Computed values

rVV10 run on C7H3F2N (space group No. 11), pressure: 6 GPa (remark: doubtful) finished: harmonic average of the effective mass of holes over crystal directions = 2.051 m_0
DFT-PBEsol run on BaSr2Mg3O6 (space group No. 5), +4.5% shear deformation between [100] and [010] finished: harmonic average of the effective mass of holes over crystal directions = 2.873 m_0, E(ε) − E(0) = 3.926 meV per atom, shear stress σ_s = 1.783 GPa